| compound | case | method | remark | ΔE(upright or heaped − flat-lying) [eV] |
|---|---|---|---|---|
| adsorbed rhenium cluster of 2 atoms on clean GaAs(110) | unreacted with the surface | DFT (PBEsol) | the same calculation in r2SCAN+rVV10 missed its lab check; may include a change of the surface itself; an atom lies within the surface; rests on an intact structure that is metastable against reacting with the surface; the flat form isn't level | 0.35 |
| a 6-atom Al cluster on monolayer MoTe2 | unreacted with the surface | HSE06+D3(BJ)//r²SCAN+rVV10 | the same calculation in r2SCAN+rVV10 missed its lab check | -0.40 |
| a 6-atom Zn cluster on bare RuO2(110) | unreacted with the surface | RPBE | the same calculation in r2SCAN+rVV10 missed its lab check; the slab's magnetism may be an artefact | 0.10 |
| Sn_3/SiO2(101) (α-cristobalite, 2.4 OSiMe3 nm⁻², 2.4 OH nm⁻²) | unreacted with the surface | rev-vdW-DF2 | the same calculation in r2SCAN+rVV10 missed its lab check; may include a change of the surface itself; an atom lies within the surface; the flat form isn't level | -0.11 |
| 4-atom Mn cluster on θ-TaN(0001) with a full layer of NH in the sites of the next N | unreacted with the surface | DFT (PBEsol) | the same calculation in r2SCAN+rVV10 missed its lab check; rests on an intact structure that is metastable against reacting with the surface; an idealized termination | -0.49 |
| Mg_2/β-Si3N4(10-10), NH2 density 4.5 nm⁻², NH density 4.5 nm⁻² | unreacted with the surface | rev-vdW-DF2 | the same calculation in r2SCAN+rVV10 missed its lab check | -0.07 |
| Ti_6/TiO2(110) (rutile, clean surface) | unreacted with the surface | rev-vdW-DF2 | the same calculation in r2SCAN+rVV10 missed its lab check; a larger cell may hold a lower, longer shape; rests on an intact structure that is metastable against reacting with the surface; depends on the slab's thickness; the flat form isn't level | -0.13 |
| Fe_2 on F-terminated TiN(111), F filling every site of the next N layer | unreacted with the surface | r²SCAN+rVV10 | this method missed its lab check; rests on an intact structure that is metastable against reacting with the surface; an idealized termination | 0.02 |